HSE predicts that the Pt4Sn(100) surface [I4/m, no. 87] (9.4 Å thick film) has a vacuum work function of 5.04 eV.
SG4 predicts that a neutral Sr interstitial in SrCaAg2 [Pmma] (32-atom cell, from the pure elements) (remark: doubtful: it includes the strain energy of another functional's geometry) has a ΔEf of 2.11 eV.
r2SCAN+SOC predicts that Ti-site Bi in perovskite LaTiO3 [Pnma, no. 62] (1/8 substitution) (remark: doubtful: it includes the strain energy of another functional's geometry) has a ΔE_sub of 7.94 eV.
r²SCAN gives Al7As2Sb5 [P1, no. 1] a unit cell dimension a of 4.268 Å, a b-axis lattice constant of 4.269 Å and a c-axis lattice parameter of 24.55 Å.